Crystal	Symmetry	Case	Method	Remark	Result
CoCrO₄	Cmcm, No. 63	+2.4% biaxial strain in the (010) plane	PBEsol	doubtful	density of states within about 0.4 eV of the Fermi energy 0.658 states/eV per atom
ZnAl₂P₂I₂	C2, No. 5	-	MACE-MPA-0 (machine-learned potential)	-	frequency of the lowest Γ-point optical mode (negative values denote imaginary frequencies) 44.49 cm-1
Zn₅S₃SeTe	R3m, No. 160	-3.6% biaxial strain in the (0001) plane	MACE-MPA-0 (machine-learned potential)	-	volume 21.5 Å^3/atom
GeSn₂SiO₈	Cmm2, No. 35	-	r2SCAN	-	calculated electronic band gap 2.15 eV
InGaAsSb	Cm, No. 8	-	WC	doubtful: it includes the strain energy of another functional's geometry	enthalpy of formation -0.15 eV atom⁻¹
Ruddlesden–Popper Sr₂FeO₃F	-	+1% biaxial strain in the (001) plane	HSE06	-	maximum local spin moment 4.172 μ_B
ferroelectric LiNbO₃	R3c, No. 161	-2% uniaxial strain along [11-20]	PBEsol	doubtful	electron band mass 1.20 m0
PbCdSeTe	P3m1, No. 156	-	GW (G0W0@PBE)	-	calculated electronic band gap 1.17 eV
cubic LaAlO3	Pm-3m	-	PET-OMAD-S (machine-learned potential)	without LO-TO splitting	maximum zone-center phonon frequency (no LO-TO splitting) 650 cm-1
InScN2	P3m1	on the lattice of InAlN2	PET-OMat-S (machine-learned potential)	-	C44 20.30 GPa
ThCr2Si2-type BaCo2As2	I4/mmm	-	PET-OMat-S (machine-learned potential)	-	enthalpy of formation -0.61 eV atom⁻¹
VGeO4	Cmmm	-	SevenNet-l3i5 (machine-learned potential)	-	Hill shear modulus 109.6 GPa; Young's modulus E in the Hill approximation 285.1 GPa